Calculated properties

compound, space group, functional, result
Zn₃Mg₄, R3̄, r2SCAN, permittivity at 633 nm (ε1) -24; permittivity at 633 nm (ε2) 18
Nd₇O₁₇Se₄Cl₃, P1̄, r2SCAN, formation energy -2.60 eV/atom